{"compound": "(Mg, Ti) co-doped layered hexagonal AlN with 8.33% Mg and 8.33% Ti on the cation sites, layers held flat", "system": "clamped to the wurtzite phase's (0001) plane at +1% biaxial strain, one quasi-random Al40Mg4Ti4N48 cell", "method": "HSE06 on r2SCAN+rVV10 geometries", "remark": "not checked against measurements", "top of the valence band relative to that in the wurtzite film after aligning at the anion sites [eV]": 1.05, "CBM relative to the wurtzite film's CBM (anion-aligned) [eV]": 0.12}
{"compound": "Pt-site Rh in free-standing 1T-PtSe2 single layer", "method": "dielectric-dependent range-separated hybrid r2SCAN", "remark": "a charge is only barely stable; such values missed their lab check", "(0/+) CTL above the VBM [eV]": 0.15, "(0/+) CTL below the CBM [eV]": 2.33, "(+1/0) charge transition level relative to the vacuum level [eV]": -6.30}
{"compound": "diamond cubic Si", "space_group": "Fd-3m", "system": "interstitial Cu, charge 0, spin 1/2, about Td symmetry, nucleus: Si with 4 Si at 2.36 to 2.39 Å and 1 Cu at 2.42 Å, 2.42 Å from the atom with the most spin, mean of 4 alike", "method": "r2SCAN on HSE06 geometries", "remark": "probably depends on the cell's size", "N↑ − N↓ in the atom's Voronoi cell [electrons]": 0.017}
{"compound": "wurtzite ZnO", "space_group": "P63mc", "system": "Cu on Zn's site next to Si on Zn's site, charge +2, spin 1/2, about C1 symmetry, nucleus: Zn with 4 O at 1.96 to 2.00 Å, 3.18 Å from the atom with the most spin", "method": "HSE", "remark": "the isotropic part lacks core polarization", "smallest-magnitude principal value of the ⁶⁷Zn hyperfine tensor [MHz]": 0.55, "⁶⁷Zn HFC tensor eigenvalue of intermediate magnitude [MHz]": 1.61, "zinc-67 hyperfine interaction along the principal axis of strongest coupling [MHz]": 3.00}
{"compound": "chlorinated rutile TiO2(110), with 2.6 terminal Cl and 2.6 bridging Cl per nm²", "system": "C atom (bonded to 2 H, C and S) of intact adsorbed EtSH, coverage 0.87 per nm²", "method": "r2SCAN on r2SCAN+rVV10 geometries", "Bader charge on C in the ground state [e]": -0.09, "Bader charge on C in the core-hole state, including the charge of the hole [e]": -1.09, "core-hole-induced increase in the adsorbate's Bader electron count (overestimates CT)": 0.20}
{"compound": "protolysis Si(CH3)3(N(CH3)2) + PH3 → CH3N(CH3)Si(CH3)2PH2 + CH4 (gas phase)", "method": "CCSD(T)//ωB97X-D3(BJ)", "molar reaction enthalpy Δ_rH at T = 298 K [kJ/mol]": -25.0}
{"compound": "the reaction HN(CH3)2* → N(CH3)2* + H* on Si/Ti-terminated Ti5Si3(0001)", "method": "harmonic transition-state theory on RPBE//rev-vdW-DF2", "remark": "the program warned about an electronic state", "base-10 logarithm of the forward reaction rate constant in s⁻¹ at 200 °C": 6.4, "base-10 logarithm of the forward reaction rate constant in s⁻¹ at 300 °C": 7.6, "base-10 logarithm of the forward reaction rate constant in s⁻¹ at 400 °C": 8.5, "lg(k_rev/s⁻¹) at 300 °C, site-normalised, unit coverages": -2.2, "log10 of the fraction of gas-phase collisions with the surface that lead to reaction at 300 °C": -4.2}
{"compound": "amorphous In-Ga oxide (In:Ga = 3:1)", "system": "O atom (bonded to 3 In and 1 Ga; 3.74 Å from the defect) at interstitial H (charge -1; as a hydroxyl; nearest metals In at 2.6 Å, In at 2.6 Å, In at 3.0 Å, In at 3.0 Å and Ga at 3.2 Å)", "method": "LAK on r2SCAN geometries", "remark": "such values missed their lab check; a learned potential made the glass; it may ionize in a larger cell; metals trap two of the electrons, and in HSE06 such forms are almost never as stable as charge +1; includes a lasting rearrangement of the glass", "C_Q (e²qQ/h) of ¹⁷O [MHz]": -2.64}
{"compound": "diamond-cubic Ge", "system": "substitutional platinum (Pt_Ge), at the measured lattice, charge +1, spin 1/2, about C3v symmetry, nucleus: Pt with 4 Ge at 2.41 Å, part of the defect and with the most spin", "method": "r2SCAN on HSE06 geometries", "remark": "transition-metal guests' couplings missed their lab check; sensitive to the k-mesh; much of the isotropic part may be the PAW potential's error; rough, as it's sensitive to the k-mesh; the orbital term is left out, and may be large; in a test radical the isotropic part was over 25% off the all-electron value", "average of the three principal values of the ¹⁹⁵Pt hyperfine tensor [MHz]": -286}
{"compound": "Al on Si's site near the interface of SiO2 on the polar faces of 4H-SiC", "system": "5.9 Å into the 4H-SiC from interface 1, the Si face, (0001), of 4H-SiC against SiO2, at a site bonded to 4 C", "method": "TASK", "remark": "one site in one model; the same calculation in HSE06 missed its lab check", "(0/-1) charge transition level above the VBM of 4H-SiC [eV]": 0.24}
{"compound": "cubic PtAl2", "space_group": "Fm-3m", "system": "fluorite-type structure, in shear on (111) along [1-10], other stresses relaxed", "method": "r²SCAN", "remark": "not checked against measurements; approximate; only a few wavevectors were tested", "true stress at the onset of the first instability (soft phonon mode) [GPa]": 2.94, "engineering shear strain at which the crystal first becomes unstable [%]": 9.2}
{"compound": "non-crystalline ZrSiO4", "system": "reaction Si-O + H2 → Si-H + H-O of one molecule with one Si-O bond, at one 1.67 Å bond picked as typical, with the attacked Si bonded to 4 O, and the leaving O to 1 Si and 2 Zr at angles of 126° and 129° to the bond, with the molecule beside it, before it reacts", "method": "r2SCAN+rVV10", "remark": "a learned potential made the glass", "Bader effective charge of the Si being attacked [e]": 3.23, "atoms-in-molecules (AIM) net charge of the leaving oxygen [e]": -1.52, "Bader charge of the molecule-derived attacking H [e]": 0.02, "Bader effective charge of the H atom that undergoes transfer [e]": -0.01}